Relaxed structures from a DFT study of Al on Si's site at the perfect screw dislocation in Si (Fd-3m)

They can include metastable forms and reference structures, such as a clean host or a free molecule. Learned potentials proposed many of the starting structures, and made any amorphous part.

The defect in the dipole's cell (AlSi575, charge +1), relaxed in r2SCAN:
576
Lattice="20.3435 -18.8596 1.9249 19.8426 18.8596 -1.9245 0 0 15.3992" pbc="T T T"
Si 28.894 9.817 -0.954
Si 13.284 8.965 -0.692
Si 26.66 9.073 -0.729
Si 13.279 6.609 -0.626
Si 15.504 9.771 -0.555
Si 24.414 13.011 -0.576
Si 17.766 5.878 -0.46
Si 24.444 5.926 -0.523
Si 19.976 9.041 -0.494
Si 22.198 9.846 -0.534
Si 15.503 12.13 -0.525
Si 22.19 12.205 -0.487
Si 17.721 12.934 -0.451
Si 19.985 6.683 -0.447
Si 17.794 3.523 -0.316
Si 17.7 15.29 -0.322
Si 19.911 16.106 -0.3
Si 19.849 18.458 -0.056
Si 13.57 -0.449 0.048
Si 15.736 0.366 -0.028
Si 39.055 0.386 -0.003
Si 5.594 0.444 0.074
Si 28.746 0.5 0.3
Si 24.634 -3.52 0.399
Si 13.504 -2.808 0.359
Si 5.484 2.788 0.352
Si 34.493 3.463 0.368
Si 26.851 -2.72 0.545
Si 11.318 -3.699 0.643
Si 32.297 2.624 0.57
Si 7.716 3.51 0.604
Si 11.308 -6.018 0.718
Si 7.708 5.883 0.7
Si 29.141 -6.674 0.837
Si 30.015 6.689 0.848
Si 30.018 9.041 0.935
Si 9.056 -6.684 1.044
Si 9.924 6.651 1.048
Si 9.924 9.014 0.969
Si 31.356 -5.905 1.182
Si 27.768 6.001 1.184
Si 12.16 9.758 1.19
Si 25.55 9.851 1.243
Si 31.346 -3.53 1.276
Si 12.205 2.68 1.349
Si 27.72 3.68 1.272
Si 14.411 5.846 1.345
Si 25.546 12.216 1.301
Si 6.763 -2.66 1.374
Si 16.634 6.645 1.44
Si 23.329 6.708 1.411
Si 16.628 9.002 1.386
Si 23.322 9.066 1.375
Si 18.849 9.806 1.43
Si 14.377 12.91 1.386
Si 4.545 -3.485 1.495
Si 33.578 -2.807 1.52
Si 14.426 3.487 1.494
Si 21.109 5.905 1.486
Si 18.84 12.163 1.469
Si 21.058 12.969 1.46
Si 10.285 -0.546 1.601
Si 18.919 2.738 1.642
Si 25.546 2.788 1.559
Si 21.132 3.548 1.623
Si 21.03 15.324 1.597
Si 33.466 -0.456 1.8
Si 23.331 -0.387 1.926
Si 2.195 0.418 1.897
Si 12.405 0.356 1.882
Si 18.991 0.387 1.908
Si 25.495 0.427 1.854
Si 35.689 0.361 1.892
Si 16.783 -0.427 1.956
Si 6.675 -0.336 2.021
Si 19.152 -16.121 2.169
Si 21.363 -15.305 2.192
Si 21.276 -3.541 2.211
Si 16.833 -2.781 2.186
Si 21.343 -12.95 2.326
Si 19.087 -6.699 2.337
Si 21.305 -5.896 2.349
Si 14.62 -3.584 2.29
Si 23.487 -2.729 2.259
Si 35.649 2.707 2.251
Si 4.358 3.576 2.278
Si 16.873 -12.221 2.365
Si 23.563 -12.148 2.403
Si 16.873 -9.86 2.421
Si 23.562 -9.791 2.437
Si 19.095 -9.057 2.379
Si 14.633 -5.94 2.419
Si 14.649 -13.028 2.457
Si 25.787 -6.633 2.514
Si 10.154 -2.77 2.51
Si 12.414 -9.088 2.62
Si 25.783 -8.987 2.577
Si 12.418 -6.739 2.631
Si 28.034 -3.504 2.587
Si 31.141 3.474 2.559
Si 28.024 -5.87 2.703
Si 8.813 2.87 2.651
Si 31.147 5.843 2.698
Si 28.789 0.547 2.816
Si 8.709 0.564 2.927
Si 28.891 9.841 2.908
Si 7.936 -5.863 3.035
Si 11.059 5.85 3.041
Si 32.505 -6.751 3.105
Si 28.896 2.853 3.099
Si 7.946 -3.494 3.152
Si 30.243 -2.778 3.224
Si 11.062 3.483 3.182
Si 13.284 6.634 3.23
Si 26.665 6.718 3.164
Si 13.277 8.996 3.164
Si 26.663 9.076 3.151
Si 24.441 5.932 3.337
Si 15.504 9.778 3.294
Si 22.195 9.839 3.313
Si 15.498 12.136 3.322
Si 24.41 13.001 3.263
Si 34.709 -3.591 3.44
Si 17.76 5.871 3.389
Si 19.981 6.678 3.4
Si 19.973 9.035 3.354
Si 22.188 12.197 3.36
Si 17.716 12.941 3.399
Si 36.92 -2.784 3.538
Si 3.395 -2.716 3.476
Si 15.567 2.701 3.476
Si 17.784 3.514 3.53
Si 24.445 3.577 3.475
Si 17.693 15.299 3.53
Si 22.239 2.766 3.576
Si 19.904 16.11 3.553
Si 26.762 -0.351 3.726
Si 3.241 -0.376 3.812
Si 36.872 -0.427 3.769
Si 15.608 0.358 3.831
Si 22.29 0.415 3.839
Si 32.487 0.353 3.847
Si 39.078 0.386 3.82
Si 19.833 18.46 3.817
Si 13.381 -0.455 3.93
Si 20.1 -0.402 3.863
Si 5.406 0.439 3.891
Si 22.491 -16.092 4.091
Si 18.024 -15.343 4.124
Si 17.951 -3.568 4.127
Si 20.162 -2.755 4.107
Si 30.371 -0.556 4.139
Si 24.633 -3.493 4.245
Si 13.49 -2.8 4.208
Si 5.473 2.797 4.202
Si 34.509 3.485 4.233
Si 18.004 -12.986 4.27
Si 24.685 -12.931 4.33
Si 20.224 -12.178 4.261
Si 20.219 -9.821 4.305
Si 22.442 -9.018 4.348
Si 15.754 -6.725 4.332
Si 22.436 -6.659 4.298
Si 17.972 -5.924 4.256
Si 13.533 -12.246 4.427
Si 15.755 -9.084 4.362
Si 24.659 -5.854 4.396
Si 26.853 -2.675 4.367
Si 32.289 2.675 4.396
Si 26.908 -12.151 4.503
Si 13.537 -9.89 4.5
Si 26.908 -9.797 4.517
Si 11.258 -3.523 4.457
Si 7.657 3.686 4.49
Si 11.266 -5.897 4.554
Si 7.668 6.004 4.566
Si 29.145 -6.691 4.692
Si 30.02 6.65 4.69
Si 29.138 -9.048 4.765
Si 9.928 9.022 4.82
Si 30.019 9.015 4.768
Si 9.049 -6.659 4.907
Si 9.921 6.665 4.894
Si 31.397 -6.027 5.016
Si 27.805 5.881 5.043
Si 31.408 -3.708 5.09
Si 27.812 3.506 5.143
Si 12.158 9.773 5.067
Si 25.534 9.875 5.093
Si 6.772 -2.693 5.195
Si 12.215 2.651 5.227
Si 14.41 5.834 5.193
Si 16.628 9.002 5.235
Si 23.315 9.069 5.228
Si 25.531 12.229 5.156
Si 14.382 12.905 5.243
Si 4.551 -3.501 5.333
Si 14.435 3.471 5.348
Si 21.101 5.909 5.337
Si 16.633 6.641 5.29
Si 23.32 6.711 5.264
Si 18.85 9.807 5.278
Si 18.843 12.166 5.315
Si 21.063 12.974 5.307
Si 33.593 -2.817 5.369
Si 8.689 0.534 5.448
Si 25.58 2.783 5.395
Si 21.038 15.331 5.442
Si 18.907 2.738 5.491
Si 21.117 3.553 5.475
Si 33.658 -0.457 5.679
Si 6.57 -0.369 5.726
Si 18.97 0.386 5.735
Si 25.688 0.438 5.67
Si 16.78 -0.432 5.76
Si 23.463 -0.376 5.767
Si 2.196 0.417 5.794
Si 35.823 0.359 5.751
Si 12.301 0.326 5.876
Si 19.162 -16.123 6.014
Si 21.374 -15.312 6.036
Si 16.825 -2.783 6.027
Si 14.614 -3.592 6.134
Si 21.289 -3.53 6.064
Si 23.505 -2.718 6.118
Si 35.672 2.701 6.093
Si 4.358 3.576 6.131
Si 21.351 -12.957 6.174
Si 16.879 -12.213 6.219
Si 19.098 -9.05 6.231
Si 19.092 -6.692 6.191
Si 21.312 -5.887 6.201
Si 14.658 -13.016 6.321
Si 23.57 -12.153 6.253
Si 16.877 -9.854 6.274
Si 23.564 -9.798 6.286
Si 14.63 -5.948 6.26
Si 12.407 -9.091 6.443
Si 25.791 -9.017 6.42
Si 12.407 -6.732 6.432
Si 25.784 -6.656 6.357
Si 28.006 -3.507 6.408
Si 8.82 2.756 6.358
Si 31.12 3.479 6.425
Si 28.009 -5.873 6.545
Si 10.164 -2.879 6.503
Si 31.135 5.847 6.561
Si 30.358 -0.586 6.659
Si 28.893 9.815 6.747
Si 10.265 -0.573 6.779
Si 7.918 -5.855 6.897
Si 30.254 -2.892 6.932
Si 11.041 5.845 6.884
Si 32.501 -6.732 7.003
Si 7.915 -3.491 7.033
Si 11.029 3.478 7.004
Si 26.66 6.724 6.968
Si 13.283 8.965 7.008
Si 26.659 9.073 6.972
Si 28.917 2.754 7.091
Si 13.279 6.609 7.074
Si 15.503 9.771 7.145
Si 24.412 13.012 7.125
Si 17.766 5.879 7.241
Si 24.444 5.926 7.178
Si 19.975 9.043 7.206
Si 22.197 9.847 7.167
Si 15.502 12.13 7.175
Si 22.189 12.206 7.213
Si 17.721 12.934 7.249
Si 34.711 -3.602 7.29
Si 3.414 -2.718 7.318
Si 15.582 2.709 7.336
Si 24.457 3.571 7.313
Si 19.985 6.685 7.254
Si 36.918 -2.786 7.399
Si 22.243 2.767 7.412
Si 17.793 3.524 7.386
Si 17.7 15.29 7.378
Si 19.91 16.106 7.399
Si 32.395 0.316 7.551
Si 22.291 0.413 7.642
Si 19.849 18.458 7.645
Si 3.37 -0.374 7.671
Si 13.57 -0.449 7.748
Si 20.084 -0.402 7.689
Si 26.667 -0.376 7.714
Si 36.875 -0.434 7.667
Si 15.735 0.366 7.673
Si 39.062 0.386 7.693
Si 5.594 0.445 7.773
Si 22.491 -16.089 7.95
Si 18.038 -15.339 7.969
Si 17.943 -3.562 7.973
Si 20.155 -2.753 7.952
Si 28.787 0.529 7.992
Si 18.012 -12.984 8.118
Si 20.229 -12.178 8.106
Si 22.437 -6.663 8.148
Si 17.965 -5.919 8.105
Si 24.645 -3.507 8.098
Si 13.504 -2.809 8.059
Si 5.483 2.788 8.051
Si 34.523 3.467 8.072
Si 24.687 -12.929 8.189
Si 20.222 -9.822 8.153
Si 15.751 -9.081 8.213
Si 22.443 -9.019 8.196
Si 15.746 -6.722 8.183
Si 24.66 -5.864 8.242
Si 26.866 -2.7 8.242
Si 32.305 2.642 8.196
Si 13.523 -12.232 8.284
Si 13.524 -9.867 8.349
Si 11.318 -3.699 8.342
Si 7.716 3.51 8.304
Si 26.903 -12.13 8.402
Si 26.907 -9.78 8.394
Si 11.307 -6.019 8.417
Si 7.708 5.883 8.4
Si 29.142 -6.675 8.537
Si 29.143 -9.038 8.616
Si 30.021 6.666 8.556
Si 30.024 9.027 8.627
Si 9.055 -6.685 8.745
Si 9.924 6.651 8.748
Si 9.924 9.014 8.668
Si 31.357 -5.908 8.882
Si 27.769 6.001 8.884
Si 12.16 9.757 8.89
Si 25.551 9.85 8.944
Si 31.35 -3.534 8.977
Si 12.203 2.68 9.049
Si 27.762 3.683 8.964
Si 14.41 5.846 9.045
Si 25.546 12.216 9.001
Si 6.761 -2.657 9.074
Si 16.633 6.646 9.14
Si 23.331 6.709 9.113
Si 16.626 9.003 9.087
Si 23.322 9.067 9.075
Si 18.847 9.807 9.13
Si 14.377 12.909 9.088
Si 4.543 -3.484 9.196
Si 33.587 -2.822 9.212
Si 25.574 2.791 9.244
Si 14.424 3.488 9.194
Si 21.11 5.906 9.187
Si 18.838 12.164 9.17
Si 21.056 12.97 9.16
Si 10.284 -0.545 9.3
Si 18.92 2.738 9.343
Si 21.134 3.549 9.324
Si 21.027 15.325 9.298
Si 33.488 -0.485 9.484
Si 23.34 -0.383 9.623
Si 2.195 0.418 9.597
Si 12.404 0.357 9.582
Si 18.991 0.387 9.607
Si 25.506 0.432 9.551
Si 35.703 0.355 9.59
Si 16.783 -0.427 9.655
Si 6.673 -0.334 9.721
Si 19.166 -16.121 9.863
Si 21.373 -15.303 9.887
Si 21.28 -3.539 9.909
Si 16.833 -2.782 9.886
Si 35.679 2.702 9.938
Si 21.346 -12.949 10.026
Si 19.088 -6.698 10.037
Si 21.307 -5.893 10.048
Si 14.62 -3.585 9.989
Si 23.491 -2.725 9.958
Si 4.358 3.576 9.978
Si 16.879 -12.22 10.066
Si 23.564 -12.146 10.103
Si 16.874 -9.86 10.121
Si 23.564 -9.789 10.137
Si 19.096 -9.056 10.078
Si 14.632 -5.941 10.118
Si 14.657 -13.029 10.161
Si 25.789 -6.63 10.213
Si 10.154 -2.769 10.209
Si 31.174 3.464 10.235
Si 12.415 -9.089 10.321
Si 25.784 -8.984 10.275
Si 12.417 -6.74 10.33
Si 28.039 -3.501 10.284
Si 28.026 -5.868 10.401
Si 8.811 2.87 10.351
Si 31.158 5.833 10.41
Si 28.807 0.558 10.514
Si 8.708 0.565 10.627
Si 28.894 9.841 10.597
Si 7.934 -5.859 10.732
Si 11.058 5.85 10.741
Si 32.506 -6.751 10.806
Si 28.927 2.861 10.802
Si 7.944 -3.491 10.85
Si 30.246 -2.777 10.923
Si 11.059 3.483 10.882
Si 13.283 6.634 10.93
Si 26.675 6.714 10.872
Si 13.277 8.996 10.864
Si 26.668 9.073 10.85
Si 24.448 5.932 11.037
Si 15.503 9.779 10.996
Si 22.195 9.839 11.013
Si 15.496 12.136 11.025
Si 24.41 13.001 10.963
Si 34.708 -3.594 11.141
Si 17.759 5.871 11.088
Si 19.98 6.678 11.099
Si 19.973 9.036 11.053
Si 22.188 12.197 11.06
Si 17.715 12.94 11.101
Si 36.92 -2.787 11.241
Si 3.393 -2.715 11.177
Si 15.566 2.702 11.175
Si 17.783 3.514 11.229
Si 24.467 3.577 11.167
Si 17.691 15.297 11.232
Si 22.252 2.767 11.271
Si 19.902 16.109 11.255
Si 26.774 -0.345 11.423
Si 3.239 -0.375 11.513
Si 36.872 -0.433 11.472
Si 32.515 0.321 11.509
Si 15.608 0.359 11.531
Si 22.295 0.417 11.536
Si 39.077 0.385 11.523
Si 19.829 18.46 11.52
Si 13.381 -0.454 11.629
Si 20.104 -0.4 11.56
Si 5.404 0.44 11.592
Si 22.491 -16.092 11.792
Si 18.043 -15.344 11.815
Si 17.953 -3.566 11.825
Si 20.165 -2.753 11.805
Si 30.387 -0.554 11.831
Si 24.637 -3.49 11.944
Si 13.491 -2.799 11.906
Si 5.47 2.797 11.904
Si 34.535 3.476 11.902
Si 18.006 -12.987 11.971
Si 24.684 -12.931 12.03
Si 20.225 -12.178 11.961
Si 20.221 -9.82 12.004
Si 22.443 -9.016 12.047
Si 15.756 -6.723 12.031
Si 22.438 -6.658 11.997
Si 17.974 -5.922 11.955
Si 32.351 2.617 12.031
Si 13.539 -12.244 12.13
Si 15.757 -9.082 12.061
Si 24.661 -5.852 12.094
Si 26.857 -2.671 12.064
Si 26.908 -12.151 12.203
Si 13.539 -9.889 12.202
Si 26.908 -9.797 12.216
Si 11.258 -3.521 12.156
Si 7.655 3.686 12.191
Si 11.267 -5.896 12.253
Si 7.667 6.004 12.266
Si 29.144 -6.69 12.391
Si 30.032 6.669 12.396
Si 29.138 -9.047 12.464
Si 9.928 9.023 12.52
Si 30.019 9.026 12.46
Si 9.05 -6.658 12.6
Si 9.92 6.666 12.594
Si 31.396 -6.026 12.717
Si 31.406 -3.707 12.792
Si 27.822 5.878 12.753
Si 12.157 9.774 12.767
Si 25.536 9.874 12.791
Si 6.772 -2.692 12.895
Si 12.214 2.651 12.926
Si 27.84 3.502 12.863
Si 14.41 5.834 12.893
Si 16.628 9.001 12.935
Si 23.317 9.068 12.925
Si 25.533 12.228 12.853
Si 14.379 12.909 12.947
Si 4.551 -3.501 13.033
Si 14.434 3.47 13.047
Si 21.101 5.909 13.034
Si 16.633 6.641 12.99
Si 23.321 6.71 12.962
Si 18.85 9.805 12.978
Si 18.843 12.164 13.016
Si 21.064 12.973 13.007
Si 33.591 -2.817 13.072
Si 8.689 0.534 13.148
Si 25.595 2.782 13.093
Si 21.039 15.33 13.142
Si 18.911 2.739 13.187
Si 21.124 3.553 13.169
Si 33.652 -0.455 13.381
Si 6.569 -0.369 13.426
Si 18.972 0.387 13.433
Si 25.693 0.436 13.369
Si 16.781 -0.43 13.458
Si 23.465 -0.374 13.463
Si 2.192 0.416 13.497
Si 35.818 0.358 13.452
Si 12.301 0.326 13.576
Si 19.16 -16.124 13.715
Si 21.372 -15.314 13.738
Si 16.827 -2.781 13.726
Si 14.615 -3.588 13.833
Si 21.29 -3.529 13.763
Si 23.507 -2.718 13.816
Si 35.661 2.699 13.789
Si 4.354 3.576 13.834
Si 21.349 -12.958 13.875
Si 16.876 -12.213 13.919
Si 19.099 -9.049 13.929
Si 19.093 -6.691 13.89
Si 21.313 -5.886 13.9
Si 14.656 -13.023 14.023
Si 23.569 -12.155 13.953
Si 16.878 -9.853 13.973
Si 23.563 -9.799 13.986
Si 14.633 -5.943 13.959
Si 12.409 -9.084 14.143
Si 25.79 -9.018 14.119
Si 12.41 -6.727 14.131
Si 25.783 -6.657 14.057
Si 28.004 -3.507 14.108
Si 8.82 2.756 14.058
Al 31.102 3.457 14.051
Si 28.008 -5.873 14.244
Si 10.164 -2.879 14.202
Si 31.141 5.885 14.277
Si 30.344 -0.578 14.357
Si 10.265 -0.574 14.478
Si 7.919 -5.857 14.593
Si 30.25 -2.886 14.63
Si 11.042 5.845 14.584
Si 32.5 -6.73 14.703
Si 7.916 -3.493 14.73
Si 11.029 3.478 14.703
Si 26.66 6.724 14.668
Si 28.874 2.721 14.863
Si 34.706 -3.594 14.997
Si 3.414 -2.718 15.018
Si 15.583 2.709 15.034
Si 24.46 3.57 15.009
Si 36.915 -2.784 15.101
Si 22.244 2.767 15.109
Si 32.379 0.325 15.25
Si 22.293 0.414 15.34
Si 3.37 -0.374 15.371
Si 20.085 -0.399 15.387
Si 26.641 -0.406 15.419
Si 36.867 -0.433 15.369
Si 22.486 -16.09 15.653
Si 18.029 -15.341 15.672
Si 17.946 -3.557 15.672
Si 20.158 -2.75 15.651
Si 18.007 -12.986 15.818
Si 20.225 -12.181 15.806
Si 22.432 -6.669 15.847
Si 17.97 -5.913 15.805
Si 24.686 -12.929 15.89
Si 20.219 -9.825 15.853
Si 15.759 -9.067 15.911
Si 22.439 -9.024 15.895
Si 15.752 -6.712 15.882
Si 24.653 -5.874 15.942
Si 13.519 -12.208 15.979
Si 13.539 -9.851 16.048
Si 26.902 -12.13 16.102
Si 26.906 -9.78 16.094
Si 29.142 -9.037 16.316
